Computed values

orthorhombic SrAu2P4 (Fddd), electron transport / r2SCAN + spin-orbit coupling (remark: The undoped crystal's own electrons and holes change the coefficient by 10 μV/K or more up to 10¹⁸ per cm³ at 300 K, up to 10²⁰ at 600 K and up to 10²⁰ at 900 K, and the second set's often at heavier doping and lower temperature too. Those values, of which some even have their sign reversed, hang on the gap, and on giving electrons and holes the same relaxation time. r2SCAN usually makes a gap too narrow. HSE06 gives these bands a gap of 0.45 eV) / S at carrier concentration 1e+18 cm⁻³ and T = 600 K: 59 μV K⁻¹ / S at carrier concentration 1e+19 cm⁻³ and T = 600 K: -70 μV K⁻¹ / S at carrier concentration 1e+20 cm⁻³ and T = 600 K: -218 μV K⁻¹ / S at carrier concentration 1e+21 cm⁻³ and T = 600 K: -83 μV K⁻¹
Mg3HgS4 (Pmn21), holes / HSE06 + spin-orbit coupling / S at carrier concentration 1e+18 cm⁻³ and T = 600 K: 731 μV K⁻¹ / S at carrier concentration 1e+19 cm⁻³ and T = 600 K: 533 μV K⁻¹ / S at carrier concentration 1e+20 cm⁻³ and T = 600 K: 339 μV K⁻¹ / S at carrier concentration 1e+21 cm⁻³ and T = 600 K: 163 μV K⁻¹
tetragonal AlVO4 (I-4), electron transport / HSE06 + spin-orbit coupling / S at carrier concentration 1e+18 cm⁻³ and T = 600 K: -824 μV K⁻¹ / S at carrier concentration 1e+19 cm⁻³ and T = 600 K: -625 μV K⁻¹ / S at carrier concentration 1e+20 cm⁻³ and T = 600 K: -427 μV K⁻¹ / S at carrier concentration 1e+21 cm⁻³ and T = 600 K: -229 μV K⁻¹
monoclinic ZnBeS2 (Cm), electron transport / r2SCAN + spin-orbit coupling / S at carrier concentration 1e+18 cm⁻³ and T = 600 K: -574 μV K⁻¹ / S at carrier concentration 1e+19 cm⁻³ and T = 600 K: -377 μV K⁻¹ / S at carrier concentration 1e+20 cm⁻³ and T = 600 K: -194 μV K⁻¹ / S at carrier concentration 1e+21 cm⁻³ and T = 600 K: -61 μV K⁻¹